Calculated properties

* B4 zinc monoxide, Te(O), charge +1, spin 1/2, about C1 symmetry, nucleus: O with 4 Zn at 1.94 to 2.00 Å, 3.21 Å from the atom with the most spin: PBEsol on HSE06 geometries ¹⁷O isotropic hyperfine coupling constant -11.7 MHz, uniaxial hyperfine constant b of the oxygen-17 nucleus (A∥ = a + 2b) -9.07 MHz, ¹⁷O quadrupole coupling constant -1.60 MHz, site spin magnetisation (Voronoi-cell integration) 0.057 electrons